clean (0001) face of Al₂O₃ in the alpha phase, Si atom (bonded to 2 H and 2 N, and to O of the surface) of intact adsorbed SiH2(NMe2)2, adsorbed at a surface density of 0.73 × 10¹⁴ per cm²
functional: PBEsol ΔSCF on r2SCAN+rVV10 geometries
remark: its lab check passed, but had no case like this; partly dissociated, with a bond stretched by over 18%; a bond of the surface opens
core-level Si 2p3/2 binding energy (from the vacuum level of the adsorbate-free surface, calibrated to one measured line): 106.47 eV

4H-SiC (112̄0), clean, Si atom (in SiH3; bonded to 3 H, and to C of the surface) of reacted SiH4 (split into SiH3 (on C) and H (on Si)), adsorbed at a surface density of 0.93 × 10¹⁴ per cm²
functional: PBEsol ΔSCF on r2SCAN+rVV10 geometries
remark: its lab check passed, but had no case like this; other products may be lower
core-level Si 2p3/2 binding energy (from the vacuum level of the adsorbate-free surface, calibrated to one measured line): 106.40 eV
core-level Si 2p3/2 binding-energy shift (relative to the substrate's own line): 0.83 eV

bare β-Si3N4(10-10), surface Si atom (bonded to 3 N, and to O of the adsorbate; 0.2 Å above the adsorbate-free surface's top heavy atom) beside intact adsorbed MeOH, coverage 0.76 per nm²
functional: r2SCAN ΔSCF on r2SCAN+rVV10 geometries
remark: its lab check passed, but had no case like this
core-level Si 2p3/2 binding energy (from the vacuum level of the adsorbate-free surface, calibrated to one measured line): 108.42 eV
core-level Si 2p3/2 binding-energy shift (relative to the substrate's own line): 1.03 eV
initial-state part of the Si 2p3/2 shift (relative to the substrate's own line): 0.80 eV
final-state (screening) part of the Si 2p3/2 shift (relative to the substrate's own line): 0.23 eV

pristine (001) facet of C54-type TiSi₂, surface Si atom (bonded to 2 Si and 3 Ti, and to S of the adsorbate; 0.1 Å below the adsorbate-free surface's top heavy atom) beside adsorbed atomic S, adsorbed at a surface density of 0.64 × 10¹⁴ per cm²
functional: RPBE ΔSCF on r2SCAN+rVV10 geometries
remark: its lab check passed, but had no case like this; the thin slab distorts; the surface is metastable, as it has a lower form
core-level Si 2p3/2 binding energy (from the Fermi level, calibrated to one measured line): 99.68 eV
core-level Si 2p3/2 binding-energy shift (relative to the substrate's own line): 0.60 eV